Compound & System & Method & Remark & Result \\
\hline
OH-terminated α-cristobalite SiO2(101) with 4.9 OH nm⁻² as single silanols & reaction O-Mg(C5H5)* + H2 → O-MgH* + CpH (co-reactant's ligand exchange; following O-H* + MgCp2 → O-Mg(C5H5)* + CpH; the grafted Mg is bonded to one O and one OH of the surface), slab area 1.63 nm² per cell & HSE06-D3(BJ)//r2SCAN+rVV10 with a CCSD(T) cluster correction & not checked against measurements & adsorption energy before reaction (negative if bound) -0.05 eV; reaction energy (from the separated reactants to the separated products) 1.27 eV; reaction energy (from the separated reactants to the adsorbed products, before desorption) 0.59 eV; desorption energy of the gaseous product 0.68 eV \\
Si(100)(2×1)-H, one H atop each dimer atom & etch step Cl2(g) → Cl (held as an anion, near the surface but with no covalent bond to it) + Cl (on its neighbour Si), with the surface's Si-Si parted (the first reaction of Cl2 near the Si-Si back bond of (*Si)2(*SiH)SiCl), 1.18 nm^2 surface supercell & HSE06-D3(BJ)//r2SCAN+rVV10 with a ωB97M-V cluster correction & not checked against measurements; a structure isn't fully relaxed & adsorption energy before reaction (negative if bound) -0.28 eV; reaction energy (from the separated reactants to the product) 0.44 eV \\
InAs(001)-β2(2×4), clean & reaction AsH2C(CH3)3(g) → AsHC(CH3)3* + H* (dissociative adsorption) at the two atoms of one dimer (bare As and bare As), for a top dimer in a 2.96 nm² periodic cell & HSE06-D3(BJ)//r2SCAN+rVV10 & not checked against measurements; the adsorbed state is at another site & adsorption energy before reaction (negative if bound) -1.28 eV \\
F-covered Si0.5Ge0.5(100) surface (2×1, 1 F on each dimer atom) & etch step F2(g) → F (on a further Ge and a further Ge) + F (on the site's neighbour Ge), with the surface's Ge-Ge parted (the first reaction of F2 near the Si-Ge back bond of (*Ge)(*GeF)(*Si)SiF), near the site: one Ge that starts bonded to Si at 2.39, Ge at 2.44, Ge at 2.44 and Ge at 2.45 Å, 1.22 nm² cell & rev-vdW-DF2//r2SCAN+rVV10 & not checked against measurements; one random arrangement of the alloy & adsorption energy before reaction (negative if bound) -0.22 eV; reaction energy (from the separated reactants to the product) -4.61 eV \\
H/Ge(111) at a coverage of one H on every top-layer Ge atom & etch step (*Ge)Ge(OH)3 + HCl(g) → *GeH + GeCl(OH)3(g) (HCl breaking the last Ge-Ge back bond), supercell cross-section 1.25 nm² & RPBE//r2SCAN+rVV10 & not checked against measurements & adsorption energy before reaction (negative if bound) -0.13 eV; reaction energy (from the separated reactants to the separated products) -0.28 eV; reaction energy (from the separated reactants to the adsorbed products, before desorption) -0.02 eV; desorption energy of the gaseous product -0.26 eV \\
Nb(110) clean surface & reaction TiCl4 → TiCl3* + Cl* (dissociative adsorption), periodic surface cell, 1.23 nm² & RPBE//r2SCAN+rVV10 & not checked against measurements; a more strongly bound state lies off this path & adsorption energy before reaction (negative if bound) -2.06 eV \\
a-Si2N2O with coverages of 1.7 nm⁻² for NH2, 3.4 nm⁻² for OH and 3.4 nm⁻² for NH & etch step (*NH)2(*O)SiF + H2O(g) → (*NH)2SiF(OH) + *OH (H2O breaking the Si-O back bond), site: Si, initial bonds (Å): F 1.59, O 1.64, N 1.69, N 1.71, bond broken: 1.64 Å, cell area: 1.18 nm² & HSE06-D3(BJ)//r2SCAN+rVV10 & not checked against measurements; one patch of a glass that a learned potential made; one site of one small amorphous model; the surface is metastable, as it has a lower form & adsorption energy before reaction (negative if bound) -0.54 eV \\
NH2/NH-terminated β-Si3N4(0001) (6.0 NH2/nm², 6.0 NH/nm²) & etch step (*N)2(*NH)Si(OCH3) + HF(g) → (*N)2(*NH)SiF + CH3OH(g) (HF replacing OCH3), supercell cross-section 1.50 nm² & rev-vdW-DF2//r2SCAN+rVV10 & not checked against measurements & adsorption energy before reaction (negative if bound) -0.81 eV \\
hydroxylated monoclinic-phase ZrO2 (-111), bridging OH site density 4.5 per nm² & reaction O-H* + SiH2Cl2 → O-SiH2Cl* + HCl (first ligand exchange), periodic surface cell, 1.33 nm² & rev-vdW-DF2//r2SCAN+rVV10 & not checked against measurements & adsorption energy before reaction (negative if bound) -1.50 eV; reaction energy (from the separated reactants to the separated products) -0.80 eV \\
amorphous Al2O3 with 7.2 F per nm² & ligand transfer F* + NbCl5 → Cl* + NbFCl4, which hands Cl to a top Al atom (originally bonded to 2 O and 2 F), 1.11 nm² cell & ωB97M-V//r2SCAN+rVV10 & not checked against measurements; one patch of a glass that a learned potential made; the surface is metastable, as it has a lower form & adsorption energy before reaction (negative if bound) -1.50 eV; reaction energy (from the separated reactants to the separated products) -0.08 eV; reaction energy (from the separated reactants to the adsorbed products, before desorption) -1.00 eV; desorption energy of the gaseous product 0.93 eV \\
adsorbate-free GaAs(111)A in its (2×2) phase & reaction GaCl3(g) → GaCl2* + Cl* (dissociative adsorption; GaCl2 goes to the As atom and Cl to the Ga atom) at two bonded surface atoms (bare Ga and bare As), periodic surface cell, 1.66 nm² & HSE06-D3(BJ)//r2SCAN+rVV10 & not checked against measurements & adsorption energy before reaction (negative if bound) -2.02 eV; reaction energy (from the separated reactants to the product, at the best site found) -0.11 eV \\
otherwise clean (110)-oriented AlSb surface & reaction PH3(g) + CH3* → PH2* + CH4(g) (exchange with a surface group; the molecule's H atom bonds to the surface group's C atom, and the rest of the molecule stays on the surface) at a surface Al atom, with an H-terminated Sb neighbour, 1.61 nm² supercell & RPBE//r2SCAN+rVV10 & not checked against measurements & adsorption energy before reaction (negative if bound) -0.47 eV; reaction energy (from the separated reactants to the separated products) -0.33 eV; reaction energy (from the separated reactants to the adsorbed products, before desorption) -0.18 eV; desorption energy of the gaseous product -0.15 eV \\